| Formula | Symmetry | Case | Theory | Remark | Result |
|---|---|---|---|---|---|
| Co2SbAsS2 | P21 | (001) surface, film thickness 5.7 Å | PBE | - | ionization energy 4.51 eV |
| In6AlPAs6 | P1 | neutral In-site vacancy (VIn) (site 5 of 6), 28 atoms per supercell, pure elements as reference | LDA | doubtful: it includes the strain energy of another functional's geometry | formation energy 3.72 eV |
| BaSrZrSnO6 | I4/mmm | - | PBEsol | - | electron effective mass 0.32 electron masses |
| ZnAuGe2 | Pmn21 | (100) surface, film thickness 4.0 Å | PBE | - | work function 4.15 eV |
| NaLi2H3 | P-3m1 | (10-10) surface, film thickness 7.9 Å | HSE06@PBE | - | electron affinity 1.23 eV |
| sodium tetraselenophosphate | P-421c | - | PBE0@PBE | - | calculated band gap 2.74 eV |
| orthorhombic plumbous chloride | - | neutral Cl-site vacancy (VCl) (4-fold site), periodic cell with 24 atoms | PBEsol | - | mean outward shift of the defect site's first shell of neighbours 0.002 Å; largest shift of a host atom 0.565 Å |
| Ba3Cd2Sb4 | C2/m | - | RPBE | - | formation energy -0.84 eV per atom |
| HfNi2Si2 | I4/mmm | - | PBEsol | - | formation energy -0.83 eV per atom |
| TeSe | P4/mmm | (001) surface, film thickness 9.4 Å | MS2 | doubtful: it includes the strain energy of another functional's geometry | surface energy 0.15 J/m² |
| fluorite-type Al2Cu | - | (111) surface, film thickness 16.5 Å | PBEsol | - | work function 4.39 eV |
| Fe2PAsSe6 | Cm | nanosheet, 1 monolayer | rev-vdW-DF2 | doubtful: the gap is so narrow that the bands may be crossed or inverted | calculated band gap 0.14 eV |
| MnCo | Pm-3m | (110) surface, film thickness 6.0 Å | optB86b-vdW | - | work function 4.92 eV |
| rock-salt cerium monosulfide | - | - | WC | - | mean Fermi velocity 1.675 10⁵ m/s |
| InGaSe2 | R3m | nanosheet, 1 monolayer | r²SCAN+rVV10 | doubtful | electron affinity 4.12 eV |
| lithium gallium disulfide | P-3m1 | - | PBEsol | - | formation energy -0.95 eV per atom |